Computed values

With PBEsol, we obtain for lithium copper sulfide (LiCuS) (P6_3/mmc) (+2% (0001) biaxial strain) a hole effective mass (harmonic mean over directions) of 0.252 m_0.
With r²SCAN+rVV10, we obtain for B-Ta2O5 (C2/c) (at 4 GPa) (remark: doubtful) a hole effective mass (harmonic mean over directions) of 4.732 m_0.
Calculations on ordered Ba0.8Ca0.2SnO3 (P4/mmm) with PBE (remark: doubtful) yield a hole effective mass (harmonic mean over directions) of 1.221 m_0.
With r2SCAN, we obtain for ordered In0.5Ga0.5N (P3m1) (-3% (11-20) biaxial strain) a hole effective mass (harmonic mean over directions) of 0.278 m_0, an E_strain of 22.38 meV per atom and a direction-averaged in-plane stress σ_ip (positive for tension) of -8.727 GPa.